Formula; Symmetry; System; Functional; Result
HfTiWMoSi4; Pm; 2 + 2 superlattice; DFT (PBEsol); atomic volume 15 Å³/atom
AlGaB2P4; P3m1; 2 + 2 superlattice; PBE0@PBE; theoretical energy band gap 1.6 eV
orthorhombic FePdNi2; Pmm2, no. 25; -; EAM (force field); atomic volume 12 Å³/atom
orthorhombic ordered AlAs0.5P0.5; Pmmn, no. 59; 4 + 4 superlattice; PET-OMAD-S (machine-learned potential); E_form -0.3 eV per atom